intermetallic NbAl₂Ga (I4̄m2, No. 119) | DFT (PBE) (remark: doubtful) | energy of mixing ΔE_mix (reference states: NbGa₃ and NbAl₃, both in space group I4/mmm): -1.119 meV/atom